First-principles data

## Hg2Mg2Zn2SSe5 in Cm
DFT (r2SCAN) results
atomic volume: 25.5 Å³ per atom

## HfSnO4 in P2/c, #13
DFT (PBEsol) results
atomic volume: 12.1 Å³ per atom

## Hf5TiPdSb in Pmm2, #25
HISS results
atomic volume: 20.1 Å³ per atom

## Zr2VSi2 in P4/mbm
DFT (r2SCAN) results
atomic volume: 16.9 Å³ per atom

## Ga2GeBi in I-42d
SevenNet-l3i5 (machine-learned potential) results
atomic volume: 27.0 Å³ per atom

## CoNiCu3 in R3m, #160
MACE-MPA-0 (machine-learned potential) results
atomic volume: 11.5 Å³ per atom

## RuCo4NiCu2 in Immm, #71
DFT (PBEsol) results
atomic volume: 11.0 Å³ per atom

## TaMo8 in I4/mmm
DFT (PBEsol) results
atomic volume: 15.5 Å³ per atom

## Hg3Zn3Se2S2Te2 in Cm, #8
DFT (PBEsol) results
atomic volume: 26.2 Å³ per atom

## Sr6ZrO8 in Fm-3m, #225
SevenNet-l3i5 (machine-learned potential) results
atomic volume: 17.8 Å³ per atom

## YTiPd6 in Pmm2, #25
SevenNet-l3i5 (machine-learned potential) results
atomic volume: 16.7 Å³ per atom

## Zr3TiNb2Sb2 in I4mm
r²SCAN+SOC results
atomic volume: 20.4 Å³ per atom

## GeHfO3 in R3m, #160
hybrid DFT (HSE06) results
atomic volume: 14.1 Å³ per atom

## Sc4AuGa3 in P4/mmm, #123
DFT (r2SCAN) results
atomic volume: 18.9 Å³ per atom

## In2AlGa5Sb2As6 in Fmm2, #42
PET-OMat-S (machine-learned potential) results
atomic volume: 26.8 Å³ per atom

## Cs2ZnSnTe2Se2 in C2, #5
PET-OMat-S (machine-learned potential) results
atomic volume: 37.6 Å³ per atom

## MgZnCdS2Se in Cc
hybrid DFT (HSE06) results
atomic volume: 23.6 Å³ per atom

## SnPbGe4Si10 in Amm2, #38
DFT (PBEsol) results
atomic volume: 22.5 Å³ per atom

## RuIr2Co in I4/mmm, #139
DFT (PBEsol) results
atomic volume: 12.9 Å³ per atom

## Mg6RhAg2 in P-3m1, #164
DFT (r2SCAN) results
atomic volume: 18.3 Å³ per atom

## Cu4Zn2Sn2Se3STe4 in Cm, #8
DFT (r2SCAN) results
atomic volume: 25.4 Å³ per atom

## Sr10TeSSe8 in Cmmm, #65
DFT (PBEsol) results
atomic volume: 30.2 Å³ per atom

## Pt4Ni5 in I4/mmm
EAM (force field) results
atomic volume: 12.3 Å³ per atom

## KLi2As in Pmmn, #59
DFT (r2SCAN) results
atomic volume: 23.3 Å³ per atom